Calculated properties

According to r2SCAN+rVV10//rev-vdW-DF2, the reaction cyclo[C(CH(CH3)2)CHCHC(CH3)(O)CHCH]* → cymene* + O* on Ru(10-11) (cymene: p-cymene) (remark: the same calculation in rev-vdW-DF2 missed its lab check) has an activation energy (E$_{a}$) relative to the adsorbed reactant state of 0.49 eV.

According to rev-vdW-DF2, the reaction Si(CH3)(N(CH3)2)* → SiN(CH3)2* + CH3* on Mo(110) (remark: this method missed its lab check) has an activation energy (E$_{a}$) relative to the adsorbed reactant state of 0.94 eV.

At the rev-vdW-DF2 level, Rh(PF$_{3}$)(ads) → Rh(ads) + PF$_{3}$(ads) on Rh(111) (remark: this method missed its lab check) shows an activation energy (E$_{a}$) relative to the adsorbed reactant state of 0.14 eV.

At the RPBE//rev-vdW-DF2 level, the reaction CH3CH(C)NCHCNC(CH2)CH2* → CH3CH(C)NCHCNC(CH)CH2* + H* on Ni(111) shows an activation energy (E$_{a}$) relative to the adsorbed reactant state of 1.30 eV.